Compound & Space group & Case & Method & Remark & Result \\
\hline
HfO2 & Pca21 & Ta on Hf's site next to Y on Hf's site, charge +1, spin 1/2, about C1 symmetry & HSE06 & the electron may be partly the host's own & net spin magnetization summed over all Hf sites -0.04 electrons; net spin magnetization summed over all O sites 1.04 electrons; net spin magnetization summed over all Ta sites 0.00 electrons; net spin magnetization summed over all Y sites 0.00 electrons \\
HZO & Pc, #7 & pair made of a Sr substitutional on Hf and a missing O atom, polar orthorhombic phase, alternating Hf/Zr (001) layers, charge state -1, S = 1/2, O site coordinated by 2 Hf and 1 Zr (average distance 2.11 Å), approximately C1 symmetry & PBEsol on HSE06 geometries & - & net spin magnetization summed over all Hf sites 0.17 electrons; net spin magnetization summed over all O sites 0.32 electrons; net spin magnetization summed over all Sr sites 0.15 electrons; net spin magnetization summed over all Zr sites 0.36 electrons \\